Crystal, Symmetry, Theory, Result
Pt₅Ni₃, No. 123, PET-OMat-S (machine-learned potential), elastic constant C44 100.5 GPa; Poisson's ratio (Voigt–Reuss–Hill average) 0.340
LiAlS₂, No. 122, PBEsol, elastic constant C44 33.00 GPa; Poisson's ratio (Voigt–Reuss–Hill average) 0.313; isotropic aggregate VP 6.068 km s⁻¹; polycrystalline transverse sound velocity 3.164 km s⁻¹; θD from elastic constants 390.1 K
Zr₂MoGe₂, No. 127, PET-OMat-S (machine-learned potential), elastic constant C44 108.9 GPa; largest normal-mode wavenumber at the simulation cell's Brillouin-zone center 285.2 1/cm; Poisson's ratio (Voigt–Reuss–Hill average) 0.241; isotropic aggregate VP 5.875 km s⁻¹; polycrystalline transverse sound velocity 3.432 km s⁻¹; θD from elastic constants 432.1 K
Y₃Pd₂, No. 127, MEAM (force field), elastic constant C44 80.48 GPa; Poisson's ratio (Voigt–Reuss–Hill average) 0.265; isotropic aggregate VP 4.936 km s⁻¹; polycrystalline transverse sound velocity 2.793 km s⁻¹; θD from elastic constants 323.8 K
Zr₂AgAl, No. 139, MACE-MPA-0 (machine-learned potential), elastic constant C44 73.91 GPa; Poisson's ratio (Voigt–Reuss–Hill average) 0.318; isotropic aggregate VP 4.998 km s⁻¹; polycrystalline transverse sound velocity 2.583 km s⁻¹; θD from elastic constants 320.3 K
MgPbSnSe₃, No. 156, PBEsol, elastic constant C44 40.78 GPa; Poisson's ratio (Voigt–Reuss–Hill average) 0.283; isotropic aggregate VP 3.864 km s⁻¹; polycrystalline transverse sound velocity 2.125 km s⁻¹; θD from elastic constants 240.7 K
PbSnO₃, No. 161, HSE06, elastic constant C44 68.28 GPa; Poisson's ratio (Voigt–Reuss–Hill average) 0.271; isotropic aggregate VP 4.958 km s⁻¹; polycrystalline transverse sound velocity 2.780 km s⁻¹; θD from elastic constants 385.5 K
TaPt₄, No. 87, EAM (force field), elastic constant C44 58.31 GPa; Poisson's ratio (Voigt–Reuss–Hill average) 0.440; isotropic aggregate VP 3.503 km s⁻¹; polycrystalline transverse sound velocity 1.145 km s⁻¹; θD from elastic constants 155.0 K